Simulation summary

HSE06 hybrid DFT predicts that a neutral Ge vacancy (VGe) (5-fold site) in ordered BaAg2Sn0.5Ge1.5 (P-4m2, No. 115) (relative to the pure elements, supercell of 30 atoms) (remark: doubtful: it includes the strain energy of another functional's geometry) has a formation energy of 0.8 eV.
DFT (PBEsol) predicts that Si on the Ga site (SiGa) in ordered In0.5Ga0.5S (I4/mcm, No. 140) (1 out of 8) has a ΔE_sub of 0.3 eV.
DFT-LDA predicts that a sheet of SrHI (P4/nmm) (2 layers) has an E_vac − E_CBM of 2.9 eV.
rVV10 predicts that ordered ZrTa0.5Nb0.5Te4 (P-3m1, No. 164) has a mean density of states in a window of roughly ±0.4 eV centred on E_F of 0.537 states/eV per atom.
DFT (PBEsol) gives BaMg2Ag4Zn (R-3m, No. 166) a bulk modulus of 49 GPa.
DFT (PBEsol) predicts that N on the C site (NC) (next to 4 Sn) in SnSi3C (Imm2, No. 44) (1 out of 10) has a mean density of states in a window of roughly ±0.4 eV centred on E_F of 0.177 states/eV per atom.
DFT (PBEsol) predicts that TiTaNbMo5 (Immm) has a volume per atom of 16 Å³/atom.
r2SCAN+rVV10 predicts that Zr2TaRh (P4/mmm) has a mean density of states in a window of roughly ±0.2 eV centred on E_F of 0.782 states/eV per atom and a ⟨v_F⟩ of 3.895 10⁵ m/s.